Computed values

[rev-vdW-DF2] BH2 adsorbed on Rh(111) precovered with 1.9 acac per nm², 1.57 nm² cell, acac: acetylacetonate: shortest B-Rh distance (adsorbate B, surface Rh) = 2.09 Å, shortest H-Rh distance (adsorbate H, surface Rh) = 1.64 Å, d_max(B-H) within the adsorbate = 1.48 Å
[r2SCAN+rVV10] α-cristobalite SiO2(101) surface with 4.9 single silanol groups per nm², loss peak (mostly the O-H stretch of hydrogen-bonded OH bonded to Si) in the infrared difference spectrum (after less before, reacting groups only, field normal to the surface, 20 cm-1 line width) of the step O-Hf(OMe)3* → O-HfH(OMe)2* + H2C=O (earlier: Hf(OMe)4 monomer binds at O-H and loses OMe as MeOH), A_cell = 1.6 nm² (remark: such values missed their lab check in r2SCAN+rVV10; the product may have lower forms): harmonic vibrational wavenumber ν̃ = 3384 cm⁻¹
[HSE06 hybrid DFT] O-site N near the a-Al2O3/a-InGa3Zn2O8 interface, layer: amorphous Al2O3, distance from interface 1: 1.8 Å, bonded atoms: 2 Al + 1 Ga (remark: one site in one model): net spin magnetic moment in charge state -1 = 0.00 μ_B, shortest bond length of the N atom, to Al, charge state -1 = 1.897 Å, intrinsic atomic orbital (IAO) partial charge of N in charge state -1 = -1.02 e
[HSE06 ΔSCF on r2SCAN geometries] non-crystalline In–Ga–Zn oxide with [In]:[Ga]:[Zn] = 2:1:2, metal with a share of the trapped electrons at interstitial H (charge -1; with two electrons trapped on metals) (remark: not checked against measurements; a learned potential made the glass; some sites may ionize in a larger cell; most sites include a lasting rearrangement of the glass; most sites are probably less stable than at charge +1): 1σ width of the Ga 2p core-level shift (CLS) distribution for the 4 sites where that species is Ga = 0.30 eV
[r2SCAN meta-GGA] amorphous indium gallium oxide with an atomic In:Ga ratio of 1:2, In atom (neighbours O at 2.19, 2.21, 2.22, 2.24, 2.26 and 2.45 Å; nearest metal Ga at 3.10 Å; 7.64 Å from the defect) at an O vacancy holding one H (charge 0; as H on metal; the missing O was bonded to 4 In; nearest metals In at 2.0 Å, In at 2.3 Å, In at 2.4 Å, Ga at 3.4 Å and Ga at 3.6 Å) (remark: a learned potential made the glass; it may ionize in a larger cell; this form is never the stable one in HSE06): s-like net spin within the atom's PAW radius = 0.009 electrons, p-orbital spin population in the atom's PAW sphere = 0.001 electrons, d-projected spin population within the atomic PAW sphere = 0.000 electrons
[binary-encounter-Bethe (BEB) theory on G0W0 levels//ωB97X-D3(BJ)] gaseous AlHF2, name: difluorohydridoaluminium (remark: this method missed its lab check): maximum total electron-impact ionization cross section = 5.06 Å²
[r2SCAN meta-GGA] Ru (Fm-3m, cubic), uniaxial tension along [100] superimposed on a constant hydrostatic tensile stress of 2 GPa, other stress components relaxed, stress and strain relative to the hydrostatic state (remark: past the first instability in r2SCAN): ΔH at tensile strain ε = 7.5% = 74.5 meV/atom, ΔH at tensile strain ε = 10% = 129.9 meV/atom, ΔH at tensile strain ε = 12.5% = 197.7 meV/atom, ΔH at tensile strain ε = 15% = 275.8 meV/atom, ΔH at tensile strain ε = 17.5% = 361.3 meV/atom, ΔH at tensile strain ε = 20% = 451.4 meV/atom
[r2SCAN meta-GGA] BN(110) slab (F-43m, cubic), 19.1 Å slab, cleavage between layers 1.28 Å apart, B and N both outermost on each side, reconstruction in a 2.55 Å by 7.22 Å cell, for the N at depth 0.55 Å from the outermost atom: q_Bader = -2.26 e, closest N-B contact = 1.453 Å
[r2SCAN meta-GGA] Ag-for-Ir substitution in amorphous Ir45Ta55, averaged over sites (remark: not checked against measurements; a learned potential made the glass; only 2 sites gave a value): E_sub with μ_Ag and μ_Ir set to the bulk elements = 2.01 eV
[LAK on r2SCAN geometries] non-crystalline In–Ga–Zn oxide with [In]:[Ga]:[Zn] = 3:1:1, In atom (with a share of the trapped electrons; neighbours O at 2.16, 2.17, 2.30 and 2.36 Å; nearest metal Ga at 2.66 Å; 4.73 Å from the defect) at an O vacancy holding one H (charge -1; as H on metal; the missing O was bonded to 2 In and 1 Ga; nearest metals In at 2.0 Å, Ga at 2.2 Å, In at 2.3 Å, In at 3.4 Å and Ga at 3.6 Å) (remark: such values missed their lab check, which had only other elements; a learned potential made the glass; metals trap two of the electrons, and in HSE06 such forms are almost never as stable as charge +1): ¹¹⁵In NQCC (C_Q) = -321 MHz, electric-field-gradient (EFG) asymmetry η = 0.38
[HSE06 on r2SCAN+rVV10 geometries] layered hexagonal AlN co-doped with 16.7 cat% Ca and 16.7 cat% Si, held flat, film constrained in plane to the (0001) net of the wurtzite phase, equibiaxial strain +1%, alloy modeled by one Al32Ca8Si8N48 SQS (remark: not checked against measurements): valence band offset (this phase's VBM minus the wurtzite film's, aligned on the anions) = 0.30 eV, conduction band minimum relative to that of the wurtzite film, aligned at the anions = 0.41 eV
[ωB97X-D3(BJ)] product complex of the gas-phase silylation Ni(CH2CHCH2)Cp + SiHCl3 → Ni(SiCl3)Cp + CH3CHCH2, singlet state: relative entropy at 298 K and 1 bar (vs. separated reactants) = -173.0 J/(mol K), Hirshfeld charge of the first reactant fragment = 0.12 e